DFT results

At the DFT (r2SCAN) level, orthorhombic Y$_3$Co$_3$Si$_7$ (Amm2, orthorhombic) shows a plasma energy ħω_p of 3.4 eV, a ⟨v_F²⟩^(1/2) of 0.41 ×10⁶ m/s, an ω$_{log}$ of 13 meV, a λ-weighted rms phonon frequency √⟨ω²⟩ of 21 meV, a λ⟨ω²⟩ of 370 meV² and a phonon energy ħω where cumulative λ(ω) reaches λ/2 of 12 meV.
According to r2SCAN+rVV10, mitrofanovite Pt$_3$Te$_4$ has a percentage lattice strain Δa/a at 1% volume dilatation of 0.11 and a percentage lattice strain Δc/c at 1% volume dilatation of 0.78.
At the HSE06 with spin–orbit coupling level, electrons in 2H-WS2 (P63/mmc) shows a Seebeck coefficient S at room temperature and doping concentration 1e+18 cm⁻³ of -576 uV/K, a Seebeck coefficient S at room temperature and doping concentration 1e+19 cm⁻³ of -379 uV/K, a Seebeck coefficient S at room temperature and doping concentration 1e+20 cm⁻³ of -198 uV/K and a Seebeck coefficient S at room temperature and doping concentration 1e+21 cm⁻³ of -76 uV/K.
At the r2SCAN+rVV10 level, tetragonal Ba$_5$Bi$_2$O$_2$ (P4/mmm, tetragonal) shows a percentage lattice strain Δa/a at 1% volume dilatation of 0.31 and a percentage lattice strain Δc/c at 1% volume dilatation of 0.37.
According to DFT (r2SCAN), PbSbO2Cl (Cmcm) has a single-axis rms displacement u$_{rms}$ (Pb, 298 K) of 0.106 Å, a single-axis rms displacement u$_{rms}$ (Sb, 298 K) of 0.087 Å, a single-axis rms displacement u$_{rms}$ (O, 298 K) of 0.104 Å and a single-axis rms displacement u$_{rms}$ (Cl, 298 K) of 0.137 Å.
According to DFT (r2SCAN), monoclinic BaC$_2$O$_4$·H$_2$O (C2/m, monoclinic) has a computed direct band gap of 3.75 eV.
At the HSE06 with spin–orbit coupling level, holes in tetragonal Cu$_2$BeSiS$_4$ (I$\bar{4}$2m, tetragonal) shows a Seebeck coefficient S at T = 900 K and doping concentration 1e+18 cm⁻³ of 730 uV/K, a Seebeck coefficient S at T = 900 K and doping concentration 1e+19 cm⁻³ of 532 uV/K, a Seebeck coefficient S at T = 900 K and doping concentration 1e+20 cm⁻³ of 338 uV/K and a Seebeck coefficient S at T = 900 K and doping concentration 1e+21 cm⁻³ of 171 uV/K.
According to HSE06 with spin–orbit coupling, holes in cubic perovskite RbPbCl3 (Pm-3m) has a Seebeck coefficient S at T = 600 K and doping concentration 1e+18 cm⁻³ of 357 uV/K, a Seebeck coefficient S at T = 600 K and doping concentration 1e+19 cm⁻³ of 174 uV/K and a Seebeck coefficient S at T = 600 K and doping concentration 1e+20 cm⁻³ of 59 uV/K.
According to DFT (r2SCAN), monoclinic Sc$_2$GeO$_5$ (C2/c, monoclinic) (absolute temperature 600 K) has a phonon thermal conductivity in the a direction inside one 100 nm grain of 3.8 W/m·K, a b-axis κ$_{ph}$ within one 100 nm crystallite of 3.4 W/m·K and a c-axis κ$_{ph}$ within one 100 nm crystallite of 3.6 W/m·K.
At the DFT (PBEsol) level, NdRe4Si2 (Pnnm) shows a room-temperature resistivity of 64 μΩ-cm.
According to DFT (r2SCAN), Rb3Sn2(SO4)2Cl3 (C2/m) has a computed spin-orbit-corrected direct band-gap energy of 3.67 eV.
According to DFT (r2SCAN), EuIrAgH6 (F-43m) has a single-axis rms displacement u$_{rms}$ (Eu, 0 K) of 0.036 Å, a single-axis rms displacement u$_{rms}$ (Ir, 0 K) of 0.033 Å, a single-axis rms displacement u$_{rms}$ (Ag, 0 K) of 0.057 Å and a single-axis rms displacement u$_{rms}$ (H, 0 K) of 0.151 Å.
According to PBEsol with spin–orbit coupling, tetragonal ThNiSi (I4$_1$md, tetragonal) has a λ of 0.64, a proportion of the total e-ph coupling strength λ carried by the three lowest-lying branches of 31 %, a critical temperature for superconductivity of 2.6 K, a superconducting critical temperature T$_c$ (anisotropic calculation) of 2.7 K, a superconducting transition temperature from the McMillan formula of 3.0 K and a Tc (Allen-Dynes) of 3.0 K.
At the HSE06 with spin–orbit coupling level, holes in Hg3Te2Br2 (I213) shows a Seebeck coefficient S at T = 900 K and doping concentration 1e+18 cm⁻³ of 822 uV/K, a Seebeck coefficient S at T = 900 K and doping concentration 1e+19 cm⁻³ of 624 uV/K, a Seebeck coefficient S at T = 900 K and doping concentration 1e+20 cm⁻³ of 425 uV/K and a Seebeck coefficient S at T = 900 K and doping concentration 1e+21 cm⁻³ of 226 uV/K.
At the DFT (r2SCAN) level, monoclinic ZnBeSe$_2$ (Cm, monoclinic) shows an ω$_{LO}$,max of 542 1/cm.
According to r2SCAN+U, orthorhombic Sr$_3$Ni$_2$O$_5$ (Immm, orthorhombic) has a constant-volume specific heat (Cv, 298 K) of 0.454 J g⁻¹ K⁻¹.
At the HSE06 with spin–orbit coupling level, holes in orthorhombic LiMo$_2$O$_5$(AsO$_4$) (Pmmn, orthorhombic) shows a Seebeck coefficient S at T = 900 K and doping concentration 1e+18 cm⁻³ of 834 uV/K, a Seebeck coefficient S at T = 900 K and doping concentration 1e+19 cm⁻³ of 636 uV/K, a Seebeck coefficient S at T = 900 K and doping concentration 1e+20 cm⁻³ of 438 uV/K and a Seebeck coefficient S at T = 900 K and doping concentration 1e+21 cm⁻³ of 240 uV/K.
According to r2SCAN+U+rVV10, VBr2 (P-3m1) (at 600 K) has a phonon thermal conductivity in the a direction inside one 100 nm grain of 4.9 W/m·K, a b-axis κ$_{ph}$ within one 100 nm crystallite of 4.9 W/m·K and a c-axis κ$_{ph}$ within one 100 nm crystallite of 0.45 W/m·K.
According to DFT (r2SCAN), KLiTiF6 (P312) has a constant-volume specific heat (Cv, 298 K) of 0.896 J g⁻¹ K⁻¹.
At the HSE06 with spin–orbit coupling level, conduction electrons in triclinic BaNpO$_4$(OH)·H$_2$O (P$\bar{1}$, triclinic) (remark: The electrons are so heavy that they may hop rather than move in bands, which the calculation assumes) shows a maximum power factor divided by relaxation time at room temperature of 0.24 ×10¹⁰ W/(m K² s), a maximum power factor divided by relaxation time at 600 K of 0.18 ×10¹⁰ W/(m K² s) and a maximum power factor divided by relaxation time at 900 K of 0.16 ×10¹⁰ W/(m K² s).
According to DFT (r2SCAN), monoclinic CaSbF$_5$ (Cc, monoclinic) has a static dielectric constant κ of 7.
According to r2SCAN+U, tetragonal SnVO$_4$ (I4$_1$md, tetragonal) has a volume per atom of 11 Å³/atom.
At the r2SCAN+rVV10 level, SiS2-type BeI$_2$ (absolute temperature 300 K) shows a cutoff frequency for 50% of the phonon heat transport in 100 nm grains of 61 1/cm and a cutoff frequency for 90% of the phonon heat transport in 100 nm grains of 398 1/cm.
At the r2SCAN and HSE06 level, triclinic Ca$_2$N$_2$Se (P$\bar{1}$, triclinic) shows a centre of the most intense infrared absorption band of 368 1/cm, an integrated intensity of the strongest infrared absorption band of 274 km/mol, a total IR intensity of 1788 km/mol and an ω$_{LO}$,max of 413 1/cm.